formula; space group; case; method; remark; result; experiment
Ag2CdGeSeSTe2; Cm; -; rev-vdW-DF2; -; average DOS within approximately ±0.2 eV of the Fermi level 0.090 states/eV per atom; -
Mg4NbO5; I4/m; -; PBEsol; -; "average DOS within approximately ±0.2 eV of the Fermi level 0.522 states/eV per atom; Hill shear modulus 89.01 GPa; Hill Young's modulus E_H 225.9 GPa; elastic stiffness constant C11 271.8 GPa; elastic stiffness constant C12 97.11 GPa; elastic stiffness constant C13 94.74 GPa"; -
CaPdBi; F-43m; -; AM05; -; "average DOS within approximately ±0.2 eV of the Fermi level 0.720 states/eV per atom; ⟨v_F⟩ 4.644 10⁵ m/s"; -
WNi4; I4/m; uniaxial [110] strain of +2.4%; HSE06; -; "average DOS within approximately ±0.2 eV of the Fermi level 0.502 states/eV per atom; strain energy 4.532 meV per atom; uniaxial stress (tension positive) 5.380 GPa"; -
ZrCuAl; P63/mmc; on the lattice of TiCuAl; LDA; -; average DOS within approximately ±0.2 eV of the Fermi level 0.651 states/eV per atom; -
Au2Al; Fm-3m; -; HSE06; -; "average DOS within approximately ±0.2 eV of the Fermi level 0.288 states/eV per atom; ⟨v_F⟩ 14.98 10⁵ m/s"; -
RuAg3; P-6m2; -; HISS; -; "average DOS within approximately ±0.2 eV of the Fermi level 0.295 states/eV per atom; DOS spin polarization near E_F -9.52 %"; -
Al2PAs; R-3m; (0001) plane strained biaxially by +2.4%; r²SCAN; -; "average DOS within approximately ±0.2 eV of the Fermi level 0.306 states/eV per atom; strain energy 10.70 meV per atom; average in-plane stress (tensile positive) 4.101 GPa"; -
Mg4IrPdIn2; P-6m2; cell parameters taken from Mg4IrNiIn2; SG4; -; average DOS within approximately ±0.2 eV of the Fermi level 0.487 states/eV per atom; -
ZrAuCl6; P-1; (010) plane strained biaxially by -3%; r2SCAN+D3(BJ)-ATM; -; "average DOS within approximately ±0.2 eV of the Fermi level 0.571 states/eV per atom; strain energy 10.81 meV per atom; average in-plane stress (tensile positive) -2.350 GPa"; -
Ti3Ni; P4/mmm; -; LDA (VWN); -; "average DOS within approximately ±0.2 eV of the Fermi level 1.123 states/eV per atom; ⟨v_F⟩ 2.409 10⁵ m/s"; -
NbCuAg; P63/mmc; -; r2SCAN-L; -; average DOS within approximately ±0.2 eV of the Fermi level 0.333 states/eV per atom; -
CoPt3; C2/m; (001) plane strained biaxially by +3.6%, remaining dimensions unchanged; HSE12s; -; "average DOS within approximately ±0.2 eV of the Fermi level 0.430 states/eV per atom; DOS spin polarization near E_F -35.47 %; maximum local spin moment 2.677 μ_B; strain energy 52.19 meV per atom; average in-plane stress (tensile positive) 14.22 GPa"; unstrained CoPt3 (L1_2 ordered, Pm-3m): ordered moment = 1.64 μB (for Co, bulk, chemically ordered, polarized neutron scattering)
NbCr2C2; R-3m; uniaxial [1-100] strain of +1.5%; r2SCAN+SOC; -; "average DOS within approximately ±0.2 eV of the Fermi level 0.914 states/eV per atom; strain energy 2.537 meV per atom"; -
Hf2TiSe3Te3; P3m1; at 1 GPa; N12-SX; -; average DOS within approximately ±0.2 eV of the Fermi level 0.160 states/eV per atom; -
YPdAg4; R3m; -; r²SCAN; -; average DOS within approximately ±0.2 eV of the Fermi level 0.534 states/eV per atom; -
La2Rh; R-3m; -; HSE06; -; "average DOS within approximately ±0.2 eV of the Fermi level 0.894 states/eV per atom; ⟨v_F⟩ 3.742 10⁵ m/s; Hill shear modulus 13.86 GPa; Hill Young's modulus E_H 35.73 GPa; elastic stiffness constant C11 64.13 GPa; elastic stiffness constant C12 27.57 GPa"; -
RuSn2; I4/mcm; (100) plane strained biaxially by -0.8%; HSE06; -; "average DOS within approximately ±0.2 eV of the Fermi level 0.459 states/eV per atom; strain energy 2.131 meV per atom; average in-plane stress (tensile positive) -2.170 GPa"; -
SnPtS2Te2; P2/m; uniaxial [100] strain of -3.6%; rVV10; doubtful: it relaxed to a cell whose proportions differ from the given one's by over 8%; "average DOS within approximately ±0.2 eV of the Fermi level 0.296 states/eV per atom; strain energy 2.521 meV per atom; uniaxial stress (tension positive) -0.828 GPa"; -
Sc2ZrN3; Immm; -; rev-vdW-DF2; -; average DOS within approximately ±0.2 eV of the Fermi level 0.189 states/eV per atom; -
MgCdPd3Si; R3m; -; r²SCAN; -; average DOS within approximately ±0.2 eV of the Fermi level 0.195 states/eV per atom; -
Si3C; P-4m2; -0.8% biaxial strain in the (001) plane; HSE06; -; average DOS within approximately ±0.2 eV of the Fermi level 0.088 states/eV per atom; -
BaTiAs2; P6_3/mmc; -; HISS; -; average DOS within approximately ±0.2 eV of the Fermi level 0.129 states/eV per atom; -
WSi2C3; P3m1; -; MS2; -; average DOS within approximately ±0.2 eV of the Fermi level 0.257 states/eV per atom; -
MoPtSe4; P-6m2; -; r2SCAN+rVV10; -; average DOS within approximately ±0.2 eV of the Fermi level 0.518 states/eV per atom; -
AgGa2BiSe2; I-4m2; -; r²SCAN; -; average DOS within approximately ±0.2 eV of the Fermi level 0.069 states/eV per atom; -
Co4PtNi; P6/mmm; at 9 GPa; BLYP; -; "average DOS within approximately ±0.2 eV of the Fermi level 1.126 states/eV per atom; DOS spin polarization near E_F -78.06 %; maximum local spin moment 1.707 μ_B"; -
cubic perovskite barium lead oxide; -; -; SCAN; -; average DOS within approximately ±0.2 eV of the Fermi level 0.411 states/eV per atom; -
NbRuCo2; P4/mmm; sheared by +4.5% between the [001] and [110] axes; HSE06; -; "average DOS within approximately ±0.2 eV of the Fermi level 0.545 states/eV per atom; ⟨v_F⟩ 5.106 10⁵ m/s; strain energy 14.46 meV per atom; shear stress τ 8.407 GPa"; -
DyAg3Ga2; P6/mmm; -; r²SCAN; doubtful; "average DOS within approximately ±0.2 eV of the Fermi level 1.297 states/eV per atom; DOS spin polarization near E_F -64.30 %"; -
Ba2PdPtGe6; Amm2; -; PBEsol; -; "average DOS within approximately ±0.2 eV of the Fermi level 0.343 states/eV per atom; Hill shear modulus 44.57 GPa; Hill Young's modulus E_H 113.4 GPa; Poisson's ratio (Voigt–Reuss–Hill average) 0.272; aggregate compressional wave velocity V_P 4.231 km/s; polycrystalline shear wave velocity 2.367 km/s"; -
La2GaSi2; P4/mbm; -; HSE06; doubtful: the k-mesh, or the interpolation on it, may be too coarse; average DOS within approximately ±0.2 eV of the Fermi level 0.413 states/eV per atom; -